Simulation summary

| crystal | symmetry | system | method | remark | result |
|---|---|---|---|---|---|
| Ruddlesden-Popper Mn2Sr3O7 | - | Vac_Sr[0] center (9-fold site), 48 atoms per supercell | r2SCAN | not the ground state | net spin moment of the cell 25.97 μB; largest spin moment on one atom 2.532 μB |
| indium orthovanadate-V | - | H_O center (4-fold site), 1 out of 32 | r2SCAN | - | net spin moment of the cell 1 μB; largest spin moment on one atom 0.699 μB |
| trigonal MoWS2Se2 | P3m1 | Sb_Se center (next to 3 W), with 12.5% antimony | rev-vdW-DF2 | doubtful: the moment doesn't fit the electron count, so bands are partly filled on this k-mesh | net spin moment of the cell 0.819 μB; largest spin moment on one atom 0.088 μB |
| Mg3MoO6 | R3 | neutral Mg vacancy (site 3 of 3), 70-atom cell | r2SCAN | - | net spin moment of the cell 2 μB; largest spin moment on one atom 0.379 μB |
| Ni2GeO4 | Fd-3m | Be substituting for Ni, 1 in 8 | r2SCAN+rVV10 | - | net spin moment of the cell 14 μB; largest spin moment on one atom 1.672 μB |
| In2SSe2 | - | As_Se center (site 1 of 2) in a sheet, 1 out of 8 | r2SCAN | - | net spin moment of the cell 1 μB; largest spin moment on one atom 0.496 μB |
| orthorhombic MnRb2Se2 | Ibam | Cu_Mn center, 1 out of 6 | r2SCAN | not the ground state | net spin moment of the cell 24 μB; largest spin moment on one atom 4.428 μB |
| monoclinic Bi2S3O12 | C2/c | Ti_Bi center, 1 out of 4 | PBEsol | - | net spin moment of the cell 1 μB |
| hafnon (hafnium orthosilicate) | - | vanadium substituting for Hf, with 25% vanadium | r2SCAN | - | net spin moment of the cell 1 μB; largest spin moment on one atom 0.984 μB |
| trigonal Al3Ga5Se4S4 | P3m1 | Sb_S center (site 1 of 4), 1 out of 12 | HSE06+D3(BJ) | doubtful | net spin moment of the cell 1 μB |
| monoclinic Be2Cl3I | Cm | Cu_Be center, 1 out of 12 | rVV10 | - | net spin moment of the cell 1 μB; largest spin moment on one atom 0.416 μB |
| tetragonal Zr3Ba4O10 | I4/mmm | P_O center (site 3 of 4), 1 out of 20 | r2SCAN+rVV10 | doubtful | net spin moment of the cell 0.333 μB; largest spin moment on one atom 0.198 μB |
| SrTa4O11 | P6322 | P substituting for O (site 2 of 3), 1 in 22 | PBEsol | - | net spin moment of the cell 1 μB; largest spin moment on one atom 0.459 μB |
| trigonal MgKSbCl6 | P312 | Ge_Sb center, with 25% germanium | r2SCAN | - | net spin moment of the cell 1 μB; largest spin moment on one atom 0.291 μB |
| 4H-SiC | P63mc | Li substituting for Si (site 1 of 2), 1 in 16 | TASK | doubtful: the moment doesn't fit the electron count, so bands are partly filled on this k-mesh | net spin moment of the cell 1.812 μB; largest spin moment on one atom 0.158 μB |
| monoclinic Zn2KRb3Ge2 | Pm | Vac_Ge[0] center (site 2 of 2), 32 atoms per supercell | PBEsol | doubtful | net spin moment of the cell 0.500 μB; largest spin moment on one atom 0.017 μB |
| tetragonal MoLa2O6 | I41/acd | Ru_Mo center, 1 out of 4 | WC | - | net spin moment of the cell 2 μB; largest spin moment on one atom 1.020 μB |
| chalcopyrite zinc silicon diarsenide | - | Nb_Zn center, with 10% niobium | r2SCAN | - | net spin moment of the cell 1 μB; largest spin moment on one atom 0.631 μB |
| GaIn7Se8 | - | Vac_In[0] center (site 3 of 3) in a sheet, 32 atoms per supercell | HSE06 | doubtful | net spin moment of the cell 0.000 μB; largest spin moment on one atom 0.000 μB |
| monoclinic NbTaAl2O8 | Cm | Vac_Al[0] center (site 1 of 2), 36 atoms per supercell | r2SCAN | - | net spin moment of the cell 3 μB; largest spin moment on one atom 0.666 μB |
| W2CrS4Se2 | P3m1 | neutral Se-on-W antisite (site 2 of 2), 36-atom cell | rVV10 | doubtful | net spin moment of the cell 0.000 μB; largest spin moment on one atom 0.647 μB |
| BaSr2S3 | P-3m1 | neutral Ba vacancy, 24-atom cell | PBEsol | doubtful: the moment doesn't fit the electron count, so bands are partly filled on this k-mesh | net spin moment of the cell 1.661 μB; largest spin moment on one atom 0.180 μB |
| Cs6Fe2O5 | Cm | Cr substituting for Fe (site 1 of 2), 1 in 4 | r2SCAN | - | net spin moment of the cell 2 μB; largest spin moment on one atom 3.161 μB |
| rhombohedral Zn2Cd3MgO6 | R3 | Vac_Cd[0] center, 24 atoms per supercell | PBEsol | - | net spin moment of the cell 1.988 μB; largest spin moment on one atom 0.391 μB |